TS geometry for migration of atomic hydrogen into Pd(100), H coverage 1.6 × 10¹⁴ cm⁻², lowest-energy adsorption site ↔ lowest-energy subsurface site no deeper than 2.15 Å
functional: rev-vdW-DF2
maximum displacement of the host atoms: 0.22 Å
elastic energy of the host crystal: 0.21 eV

gas-phase dissociative electron attachment e⁻ + Ni(OH)(Me-amd) → Ni(OH) + Me-amd⁻, Me-amd: N,N'-dimethylacetamidinato
functional: B2GP-PLYP-D3(BJ)//ωB97X-D3(BJ)
remark: not checked against measurements; spin-contaminated; an electronic state is unsure
thermodynamic energy threshold E<sub>thr</sub> at 0 K: 2.42 eV

F⁻ production by DEA to gas-phase HfF<sub>2</sub>Cl with HfFCl as the neutral fragment
functional: ωB97M-V//ωB97X-D3(BJ)
remark: not checked against measurements
thermodynamic energy threshold E<sub>thr</sub> at 0 K: 3.34 eV

pseudomorphic Au on Al(100), 1 monolayer
functional: r²SCAN+rVV10
work function, φ: 4.84 eV
shortest adlayer–Al(substrate) interatomic distance, first adlayer: 2.68 Å
absolute Hirshfeld spin moment per atom of the top layer: 0.00 Bohr magnetons
top-layer d-band centroid relative to the Fermi energy: -4.85 eV

the aqueous cleavage of the Ge-O bond of Ge(OH)3-OSiH3 (a cluster model of SiGe's oxide) by HF, 3 further explicit waters, etchant at 1 mol/L, associative path
functional: PBE0-D3(BJ)/SMD//B3LYP-D4
remark: this method missed its lab check
free energy of the pre-reaction complex with respect to the isolated reactants at 25 °C: 18.1 kJ mol⁻¹
G(TS1) − ΣG(isolated reactants) at 25 °C (Ge–F bond formation and 2 H transfers): 34.8 kJ mol⁻¹
Gibbs free energy of the first intermediate (adduct) relative to the separated reactants at 25 °C: 20.5 kJ mol⁻¹
ΔG(IM2) relative to isolated reactants (adduct, T = 25 °C): 25.3 kJ mol⁻¹
ΔG(separated reactants → Ge-O cleavage TS3) at 25 °C: 29.8 kJ mol⁻¹
free energy of the product complex with respect to the isolated reactants at 25 °C: 19.3 kJ mol⁻¹

underdense amorphous InGaZnO<sub>4</sub> of density 4.75 g/cm³, Zn atom (bonded to 4 O; 3.75 Å from the defect) at interstitial H (charge -1; as H on metal; nearest metals Ga at 1.7 Å, Zn at 1.7 Å, Zn at 3.4 Å, In at 3.6 Å and Zn at 3.6 Å)
functional: r2SCAN
remark: not checked against measurements; a learned potential made the glass; usually not the lowest form at this charge; without the cell's charged background, about 0.2 eV higher per unit of positive charge; with the core hole its sign may differ
initial-state Zn 1s core-level shift (CLS) from the mean Zn binding energy in the defect-free film: -0.60 eV
change in the atom's initial-state Zn 1s binding energy on introducing the defect: -0.10 eV

pristine TiN(100), full inhibitor layer of benzenethiol (bound by PhSH → C6H5S* + ½ H2), 1.78 nm² surface unit cell, packing density 2.8 molecules/nm²
functional: r²SCAN+rVV10
mean S–Ti bond distance between adsorbate and surface: 2.53 Å
mean Bader charge of the largest adsorbed fragment of a molecule: -0.61 e
Δμ<sub>z</sub> of the cell relative to the uninhibited surface, with z along the outward normal and positive meaning positive end outward: -1.22 e Å

GaN, layered hexagonal, buckling suppressed by constraint, cation-site dopants Mg (16.7%) and Nb (8.33%), no applied stress, one SQS realization with cell contents Ga<sub>36</sub>Mg<sub>8</sub>Nb<sub>4</sub>N<sub>48</sub>
functional: PBEsol
remark: not checked against measurements
E − E<sub>wz</sub>: 296.6 meV per formula unit

rhombohedral yttrium oxide fluoride (R-3m), Mg<sub>Y</sub>, using elemental reference phases for the atomic chemical potentials
functional: rev-vdW-DF2 with HSE06 band edges
remark: not checked against measurements
formation energy (E<sub>F</sub> = E<sub>g</sub>/2): 3.65 eV
thermodynamically stable charge state at E<sub>F</sub> = E<sub>VBM</sub> + E<sub>g</sub>/2: -1 e

substitutional F on the O site in amorphous In-Zn-O (In:Zn = 1:1), Q = +1, fluoride ion, CN = 3, r(Zn–F) = 2.09 Å, r(In–F) = 2.27/2.28 Å
functional: r2SCAN
remark: a learned potential made the glass
highest harmonic LVM wavenumber of the defect in a rigid host: 319 cm⁻¹
AIM charge q(F) of that atom: -0.81 e

the reaction RuH(PF3)3* → RuH(PF3)2* + PF3* on Al-terminated RuAl(100)
functional: optB88-vdW//rev-vdW-DF2
remark: this method puts whole depositions too far uphill; an adsorbate has partly split
reaction energy E<sub>rxn</sub>, non-interacting separate adsorbates: -1.16 eV

gas-phase reaction Hf(iBu)Cl3 → HfHCl3 + Me2C=CH2
functional: ωB97M(2)//PBE0-D3(BJ)
remark: not checked against measurements
ΔH(298 K) of reaction: 126.2 kJ mol⁻¹

an extra Ru atom in organosilicate glass (SiCOH) with CH2 as a quarter of its bridges, mean over cells' lowest sites
functional: r²SCAN+rVV10 on r²SCAN geometries
remark: not checked against measurements; the glass is a bond-switching model
double donor level (+2/+1) above E<sub>v</sub>: 0.33 eV
donor level (+1/0) above E<sub>v</sub>: 2.00 eV
acceptor level (0/-1) above E<sub>v</sub>: 3.89 eV

amorphous HfO<sub>2</sub> film surface with an areal OH density of 6.7/nm², reaction [C2H3O2]* + Hf(MeCp)2Me(OMe) → Me* + [C2H3O2]Hf(MeCp)2(OMe)* (Hf(MeCp)2Me(OMe) = methoxo(methyl)bis(methylcyclopentadienyl)hafnium) at a full inhibitor layer of acetic acid (bound by AcOH + OH* → C2H3O2* + H2O; 6.7 per nm²), less one molecule per cell,, simulation cell cross-section 1.19 nm²
functional: ωB97M-V//r²SCAN+rVV10
remark: not checked against measurements; one patch of a glass that a learned potential made
ΔE‡ relative to the separated reactants: 0.77 eV
energy barrier with respect to the adsorbed state: 1.65 eV
energy of the adsorbed products relative to the separated reactants: 0.27 eV

amorphous SiO<sub>2</sub> film surface with an areal OH density of 4.1/nm², dicarbonyl(cyclopentadienyl)cobalt adsorbed, A = 1.45 nm², P = 10 Pa
functional: transition-state theory on HSE06-D3(BJ)//r²SCAN+rVV10
remark: not checked against measurements; one patch of a glass that a learned potential made; the slab has a lower form
log10 of the equilibrium site occupancy (fraction of sites) by the intact molecule at 250 °C, neglecting reactions: -5.3

Ti-terminated C49 TiSi2(010) / 7 atomic planes of N-terminated rock-salt TiN(111) / Ti-terminated C49 TiSi2(010) junction, stacking listed from the bottom, 3:5:3 coincidence supercell, up to 2.2% strain, close-packed rows aligned
functional: r2SCAN
remark: this method missed its lab check; an idealized interface; a lower structure may exist
work of adhesion at the upper TiN/TiSi<sub>2</sub> interface: 3.46 J/m2